Crystal	System	Method	Remark	Result
α-cristobalite SiO2(101) surface with 4.9 NH2/nm²	band of the N-H stretch of NH2 bonded to Hf and Si (the lower in wavenumber of 2 such; one mode per cell) at the reacting site after the step N-H* + HfCl4 → N-HfCl3* + HCl, cell covering 1.6 square nanometres	rev-vdW-DF2	such values missed their lab check in r2SCAN+rVV10; one of several forms of this termination; the product may have lower forms	harmonic vibrational wavenumber ν̃ 3267 1/cm
SiH2Cl2(ads) → SiHCl2(ads) + H(ads) on TiSi2(111) (C54 phase, Si termination, Si precoverage 8.8 nm⁻²)	1.36 nm² of surface per periodic cell	optB88-vdW//rev-vdW-DF2	not checked against measurements	reaction energy at infinite separation of the adsorbed species -0.48 eV